At the DFT-HSE06 level, Ag2Cu2TiS4 (I-42m) shows a mean atomic volume of 20.2 A^3/atom.

According to HISS, NbAg7 (Fm-3m, no. 225) (remark: without LO-TO splitting) has a top zone-centre optical mode of 177 cm⁻¹.

According to SevenNet-0 (machine-learned potential), Zr6Ge2N (P-31m, no. 162) has a heat of formation of -0.48 eV/atom.

At the DFT-HSE06 level, Ti2Co2SiGe (Pm) (Pm order with 58% unlike pairs) shows a density of states N(E) averaged over approximately EF ± 0.4 eV of 0.500 states/eV per atom.